DFT results

Task: estimate the DFT (r2SCAN) result for Ca2Ga3Ge (Pmm2).
Answer: permittivity at 633 nm (ε1) 21 and permittivity at 633 nm (ε2) 16

Task: estimate the DFT (r2SCAN) result for Ag<sub>2</sub>YSi<sub>2</sub> (I4/mmm).
Answer: resistivity times mean free path along worst axis 22.1 ×10⁻¹⁶ Ω m²

Q: What does r2SCAN+rVV10 give for In<sub>4</sub>BiNaS<sub>8</sub> (R3m)?
A: The quadrupole coupling size (Bi) is 101 MHz and the highest NQR line (Bi) is 16.9 MHz.

Task: estimate the DFT (r2SCAN) result for SnZnCuHf (Pmmm).
Answer: field gradient Vzz (Sn) 19.9 ×10²¹ V/m² and field gradient's asymmetry (Sn) 0.19

Q: What does DFT (r2SCAN) give for Pd<sub>2</sub>Ni<sub>2</sub>Ti<sub>3</sub>As<sub>4</sub> (Pm)?
A: The mean Bader charge (Ti) is 1.46 e, the mean Bader charge (Ni) is -0.13 e, the mean Bader charge (Pd) is -0.41 e and the mean Bader charge (As) is -0.82 e.

Task: estimate the r2SCAN+rVV10 result for CaK<sub>8</sub>Po<sub>6</sub> (I-42m).
Answer: mean Bader charge (K) 0.76 e, mean Bader charge (Ca) 1.43 e and mean Bader charge (Po) -1.26 e

Q: What does DFT (r2SCAN) give for K4As2O5 (Cm)?
A: The electron effective mass is 1.80 m_e.

Q: What does DFT (r2SCAN) give for Hf2Zr2N3 (C2/m)?
A: The colour CIELAB (L*) is 82, the colour CIELAB (a*) is -2, the colour CIELAB (b*) is 6 and the colour CIELAB (C*) is 6.

Task: estimate the r2SCAN+rVV10 result for TlKCs<sub>2</sub>Sb<sub>2</sub> (Ibam).
Answer: mean Bader basin volume (Cs) 44.5 Å³, mean Bader basin volume (K) 22.8 Å³, mean Bader basin volume (Tl) 29.8 Å³ and mean Bader basin volume (Sb) 55.8 Å³

Task: estimate the r2SCAN+rVV10 result for MnCu<sub>2</sub>K<sub>2</sub>Te<sub>4</sub> (C2/m).
Answer: nearest neighbours (Cu–Te) 2.59 Å, nearest neighbours (Mn–Te) 2.79 Å and nearest neighbours (K–Te) 3.47 Å

Q: What does DFT (r2SCAN) give for SnAu<sub>2</sub>SrGe (P4/nmm)?
A: The permittivity at 633 nm (ε1) is -2.0 and the permittivity at 633 nm (ε2) is 12.

Q: What does DFT (r2SCAN) give for Al<sub>2</sub>CoHf (Cmcm)?
A: The states at the Fermi level per eV per atom of its element (Hf 5d) is 0.60, the states at the Fermi level per eV per atom of its element (Co 3d) is 0.67 and the states at the Fermi level per eV per atom of its element (Al 3p) is 0.20.

Q: What does r2SCAN shifted to the HSE06 gap give for RbSbP<sub>2</sub>O<sub>8</sub> (P-3)?
A: The onset of direct absorption at 1 per μm is 5.58 eV, the computed onset above band gap is 0.34 eV, the onset of direct absorption at 10 per μm is 5.92 eV, the direct absorption at 589 nm is 0.00 per μm and the efficiency of an ideal solar cell 0.5 μm thick by direct absorption is 0.0 %.

Task: estimate the DFT (r2SCAN) result for AgTiMoO6 (P1).
Answer: bulk modulus 102 GPa

Q: What does DFT (r2SCAN) give for Rh5Ir6Zn (Immm)?
A: The mean Bader charge (Rh) is 0.09 e, the mean Bader charge (Ir) is -0.19 e and the mean Bader charge (Zn) is 0.64 e.

Task: estimate the DFT (r2SCAN) result for Co<sub>5</sub>Hf<sub>4</sub>Mg (P4/mmm).
Answer: largest spin moment within a sphere 1.43 μB